CV2 in P-3m1, [0001]–[1-100] shear strain: +5.4% | LDA (remark: without LO-TO splitting) | top optical phonon 729 cm-1
Ba2MgS3 in P-3m1 | GGA-PBEsol | bulk modulus 53 GPa
Cu3Co in Pmmm | SevenNet-0 (machine-learned potential) | shear modulus (Hill average) 40.17 GPa | Young's modulus (Hill average) 110.8 GPa | Poisson's ratio (Hill average) 0.379 | longitudinal speed of sound in a polycrystal 4.821 km/s | transverse speed of sound in a polycrystal 2.127 km/s | elastic Debye temperature 315.1 K
MgSe (magnesium selenide) in F-43m, lattice parameters set to MgPo values | HSE | calculated band gap 2.23 eV; vs measured: unstrained MgSe (zinc blende, F-43m): band gap = 4.05 eV (300 K)